{"compound": "GeSi2As3", "space_group": "C2/m", "method": "r2SCAN+rVV10", "exfoliation energy [meV/Å²]": 16.9, "exfoliation energy [meV/atom]": 56, "layer ionisation energy [eV]": 5.65, "layer electron affinity [eV]": 3.64}
{"compound": "GeS", "space_group": "P3m1", "method": "r2SCAN+rVV10", "exfoliation energy [meV/Å²]": 16.1, "exfoliation energy [meV/atom]": 84, "layer step in vacuum level [eV]": 0.53, "layer thickness between outermost nuclei [Å]": 1.34}
{"compound": "NiP2Se6", "space_group": "C2", "method": "r2SCAN+rVV10", "exfoliation energy [meV/Å²]": 17.8, "exfoliation energy [meV/atom]": 63, "layer ionisation energy [eV]": 5.84, "layer electron affinity [eV]": 5.30}
{"compound": "Mn2RhO6", "space_group": "P-31m", "method": "r2SCAN+U+rVV10", "exfoliation energy [meV/Å²]": 22.6, "exfoliation energy [meV/atom]": 55, "exfoliation energy from a better stacking [meV/Å²]": 23.5, "layer ionisation energy [eV]": 7.78}
{"compound": "Ba2AgSi", "space_group": "R3m", "method": "r2SCAN+rVV10", "exfoliation energy [meV/Å²]": 36.1, "exfoliation energy [meV/atom]": 168, "layer states at Fermi level [per eV per atom]": 0.57, "layer work function [eV]": 2.94, "layer net moment [μB per formula unit]": 0.93}
{"compound": "LaI2Cl", "space_group": "Cmcm", "method": "r2SCAN+rVV10", "exfoliation energy [meV/Å²]": 11.0, "exfoliation energy [meV/atom]": 58, "exfoliation energy from a better stacking [meV/Å²]": 12.3, "layer ionisation energy [eV]": 6.71}
{"compound": "NiBi3Te", "space_group": "P21/m", "method": "r2SCAN+rVV10", "exfoliation energy [meV/Å²]": 32.6, "exfoliation energy [meV/atom]": 112, "layer states at Fermi level [per eV per atom]": 0.38, "layer work function [eV]": 4.31, "layer thickness between outermost nuclei [Å]": 5.56}
{"compound": "SiBiP", "space_group": "P3m1", "method": "r2SCAN+rVV10", "exfoliation energy [meV/Å²]": 27.4, "exfoliation energy [meV/atom]": 95, "layer states at Fermi level [per eV per atom]": 0.15, "layer step in vacuum level [eV]": 1.47, "layer thickness between outermost nuclei [Å]": 3.73}
{"compound": "As2Te2S", "space_group": "R-3m", "method": "r2SCAN+rVV10", "exfoliation energy [meV/Å²]": 20.7, "exfoliation energy [meV/atom]": 55, "layer ionisation energy [eV]": 5.06}
{"compound": "CrS2", "space_group": "P-3m1", "method": "r2SCAN+rVV10", "exfoliation energy [meV/Å²]": 31.3, "exfoliation energy [meV/atom]": 101, "layer states at Fermi level [per eV per atom]": 0.71, "layer work function [eV]": 6.44, "layer net moment [μB per formula unit]": 2.1}
{"compound": "ZnGeF4", "space_group": "P-1", "method": "r2SCAN+rVV10", "exfoliation energy [meV/Å²]": 21.9, "exfoliation energy [meV/atom]": 47, "exfoliation energy without relaxing the layer [meV/Å²]": 26.5, "layer ionisation energy [eV]": 6.98}
{"compound": "neptunium(IV) bromide", "space_group": "C2/m", "method": "r2SCAN+rVV10", "exfoliation energy [meV/Å²]": 10.6, "exfoliation energy [meV/atom]": 52, "layer ionisation energy [eV]": 7.13, "layer electron affinity [eV]": 6.06}